Simulation summary

[MS2] tetragonal ZrVAl2 in I4/mmm: near-Fermi-level density of states (DOS, window half-width ≈ 0.2 eV) = 0.530 states/eV per atom, ⟨vF⟩ = 4.318 10⁵ m/s
[PBEsol] CsRbSn2O3 in R-3m, at 1.5 GPa (remark: doubtful): total (electronic + ionic) dielectric constant = 10.0
[r2SCAN] monoclinic CsRbAu2Cl2F4 in Cm: volume = 25.6 Å3/atom
[PBEsol+SOC] trigonal Y2ErAuZn2 in P-3m1: magnetic moment = 0.38 μB/atom
[r2SCAN] tetragonal HfZrZnAg in P4mm, at the lattice parameters of HfZrAuAg: near-Fermi-level density of states (DOS, window half-width ≈ 0.2 eV) = 0.337 states/eV per atom, ⟨vF⟩ = 5.294 10⁵ m/s, ħω_p (directional average) = 3.734 eV, bare in-plane plasma frequency ωp,ab = 4.337 eV, Drude ħω_p (c-axis component) = 2.050 eV, (ρλ)_avg over directions = 20.73 10⁻¹⁶ Ω m²
[B3PW91] rhombohedral CsNaLiP in R3m: calculated minimum direct energy gap = 1.177 eV
[PBEsol+SOC] trigonal V2PtS4Se2 in P3m1, at the lattice parameters of Sn2PtS4Se2: near-Fermi-level density of states (DOS, window half-width ≈ 0.2 eV) = 0.731 states/eV per atom, maximum local spin moment = 1.360 μB, maximum absolute local orbital moment = 0.030 μB
[r2SCAN] tetragonal MgZnO2 in P4/mmm, under uniaxial strain of +0.5% in the [110] direction: mean transverse normal strain = -0.152 %
[HSE06] hexagonal close-packed Ru, uniaxial ε_[0001] = +3%, ε⊥ = 0: near-Fermi-level density of states (DOS, window half-width ≈ 0.2 eV) = 0.660 states/eV per atom, ⟨vF⟩ = 7.970 10⁵ m/s, applied uniaxial stress (σ > 0 for tension) = 19.93 GPa
[PBEsol] tetragonal Mg6ZnO7 in I4/mmm: volume = 9.4 Å3/atom
[r2SCAN] monoclinic AgAuSnO2 in C2/c: volume = 16.9 Å3/atom
[HISS] tetragonal Pb3HfTi2O9 in P4mm: volume = 13.2 Å3/atom
[TASK] InGa2AsNSb in P1: near-Fermi-level density of states (DOS, window half-width ≈ 0.4 eV) = 0.043 states/eV per atom
[r2SCAN] MgZnCd5Te7 in Cm: bulk modulus B = 41 GPa
[OFR2] hexagonal CuYIn in P63/mmc: near-Fermi-level density of states (DOS, window half-width ≈ 0.2 eV) = 0.588 states/eV per atom
[SCAN+rVV10] tetragonal Ta5Rh in P4/mmm, +1% isotropic strain within the (001) plane: near-Fermi-level density of states (DOS, window half-width ≈ 0.2 eV) = 0.746 states/eV per atom, E(ε) − E(0) = 3.048 meV per atom, mean in-plane normal stress in the tension-positive convention = 3.127 GPa
[PET-OMat-S (machine-learned potential)] orthorhombic TiCrRu4Ir2 in Cmmm: formation energy from the elements = -0.21 eV atom⁻¹
[LDA] Y2AsBi in P4/nmm: near-Fermi-level density of states (DOS, window half-width ≈ 0.2 eV) = 0.251 states/eV per atom
[optB86b-vdW] beta-PbO in Pbcm: lowest optical phonon frequency at Γ (imaginary shown as negative) = 56.59 cm^-1
[MACE-MPA-0+D3(BJ) (machine-learned potential)] trigonal Cd5HgSe4Te2 in P3m1: volume = 31.1 Å3/atom
[SevenNet-0 (machine-learned potential)] rhombohedral Sn3AsO4F3 in R3 (remark: without LO-TO splitting): highest optical phonon frequency at Γ = 764 cm^-1
[OFR2] hexagonal CeNiAs in P63/mmc: magnetic moment = 0.31 μB/atom
[HISS] orthorhombic Ba2Hg3Ga in Pmm2, at the lattice parameters of Ba2Ag3Ga: calculated bandgap energy = 0.00 eV
[r2SCAN+SOC] tetragonal CaPbTe2 in P4/mmm (remark: doubtful: it includes the strain energy of another functional's geometry): formation energy from the elements = -1.17 eV atom⁻¹